LAK on r²SCAN geometries predicts that an O atom (bonded to 2 In and 1 Ga; to 3 In and 1 Ga without the defect; 3.39 Å from the defect) at an O vacancy with one H 4.0 Å away (charge -1; as H on metal; the missing O was bonded to 4 In; the metals nearest to the vacant site are In at 1.7 Å, In at 1.9 Å, In at 2.0 Å, Zn at 3.7 Å and Ga at 3.8 Å) in amorphous 4:1:1 indium-gallium-zinc oxide (remark: such values missed their lab check; a learned potential made the glass; metals trap two of the electrons, and in HSE06 such forms are almost never as stable as charge +1; the sign means little, as η is near 1) has a ¹⁷O C_Q of -3.51 MHz.
DFT (r2SCAN) gives an O atom (bonded to 1 In and 3 Ga; to 3 Ga without the defect; 2.55 Å from the defect) at an O vacancy holding two H (charge 0; as two H on metals; the missing O was bonded to 1 In and 2 Ga; nearest metals Ga at 2.0 Å, In at 2.0 Å, Ga at 2.4 Å, Ga at 3.0 Å and Ga at 3.2 Å) in amorphous ternary oxide containing indium and gallium in a mole ratio of 1 to 5 (remark: such values missed their lab check; a learned potential made the glass) a ¹⁷O C_Q of 1.91 MHz and an asymmetry parameter η of the electric field gradient tensor of 0.41.
HSE06 on r²SCAN geometries gives an O atom (bonded to 2 In and 1 Ga; to 3 In and 1 Ga without the defect; 2.80 Å from the defect) at an O vacancy (charge +2; the missing O was bonded to 1 In and 2 Ga; nearest metals Ga at 2.6 Å, In at 2.7 Å, In at 2.9 Å, Ga at 2.9 Å and Ga at 3.5 Å) in amorphous ternary oxide containing indium and gallium in a mole ratio of 2 to 1 (remark: such values missed their lab check; a learned potential made the glass; includes a lasting rearrangement of the glass) a ¹⁷O C_Q of 5.22 MHz.
LAK on r²SCAN geometries gives an O atom (bonded to 3 Ga; 3.45 Å from the defect) at interstitial H (charge -1; as a hydroxyl; nearest metals Ga at 2.4 Å, Ga at 2.6 Å, Zn at 2.7 Å, Ga at 2.8 Å and In at 3.0 Å) in amorphous In-Ga-Zn oxide (In:Ga:Zn = 1:4:1) (remark: such values missed their lab check; a learned potential made the glass; it may ionize in a larger cell; metals trap two of the electrons, and in HSE06 such forms are almost never as stable as charge +1) a ¹⁷O C_Q of 4.86 MHz.